Calculations on Ba₃Sr₃O₂S₄ in Cm, no. 8 with GGA-PBEsol yield a bulk modulus of 51 GPa.

With GGA-PBEsol, we obtain for V₃Ir₅ in Amm2, no. 38 a bulk modulus of 326 GPa.

Calculations on Te₄Sb₃AsBr₄ in Cm, no. 8 with HSE06+D3(BJ) yield a bulk modulus of 25 GPa.

Calculations on Zn₆S₃SeTe₂ in P3m1, no. 156 with GGA-PBEsol yield a bulk modulus of 63 GPa.

Calculations on Cs2Rb6Te3Se in Fmm2 with N12 yield a bulk modulus of 11 GPa.

With Stillinger-Weber (force field), we obtain for Zn4SSeTe2 in Cm a bulk modulus of 86 GPa.

With GGA-PBEsol, we obtain for LuNbO₄ (lutetium niobate) in F4̄3m, no. 216 a bulk modulus of 71 GPa.

Calculations on CaFe₂S₄ in I4/m, no. 87 with GGA-PBEsol yield a bulk modulus of 29 GPa.

With GGA-PBEsol, we obtain for Ca₂LaBiO₆ in R3̄, no. 148 a bulk modulus of 111 GPa.

Calculations on HfVC in Pmn2₁, no. 31 with GGA-PBEsol yield a bulk modulus of 193 GPa.

Calculations on Pd₇Ir in Fm3̄m, no. 225 with HISS yield a bulk modulus of 202 GPa.

Calculations on Au₂NiAg₃In₂ in C222, no. 21 with r²SCAN yield a bulk modulus of 117 GPa.

Calculations on MnFe₂Ga₃ in Cmmm, no. 65 with PET-OMat-S (machine-learned potential) yield a bulk modulus of 98 GPa.

Calculations on AlB₃N₃As in Cm, no. 8 with PET-OMat-S (machine-learned potential) yield a bulk modulus of 144 GPa.

With PET-OMat-S (machine-learned potential), we obtain for CuAgCdSnS₂Te₂ in C2, no. 5 a bulk modulus of 45 GPa.

With GGA-PBEsol, we obtain for IrRh2Ga3 in P4/mmm a bulk modulus of 222 GPa.